- NiSc3AlS7 (P63): r²SCAN+DMFT at 600 K relative spectral weight of the magnetic ions at the poorer edge of that gap 12 %
- PCl2F (Pnma): HSE calculated minimum direct band gap 5.31 eV
- Ag2MnSiSe4 (Pc): r²SCAN calculated band gap 1.61 eV
- AgBC4N4 (P-43m): HSE ΔHf 0.31 eV per atom
- Sr5Cr3F19 (P1): r²SCAN spin-spiral energy gain over the lowest collinear state 0.0 meV per magnetic atom, deviation from collinearity of the nearest mutually rotated spins in the spin spiral 0.00 degrees, spin-spiral rotation angle per unit length 0 ° per nm
- FeIr3 (Pm-3m), (111) surface plane: r²SCAN E_vac − EF 5.22 eV
- Fe9Ga7O24 (P1): r²SCAN shear modulus 73 GPa, modulus of elasticity 193 GPa
- Li2B2S5 (Cmcm): r²SCAN+rVV10 ΔHf -0.82 eV per atom
- MnSn2 (I4/mcm): r²SCAN bulk modulus K 56 GPa
- Ca3AsN (Pnma): r²SCAN+rVV10 ΔHf -1.33 eV per atom
- SbAsS3 (Pnma), (103) surface plane: r²SCAN+rVV10 surface energy per unit area 0.24 J/m²
- CaZnF4 (I41/a): r²SCAN+rVV10 ΔHf -3.44 eV per atom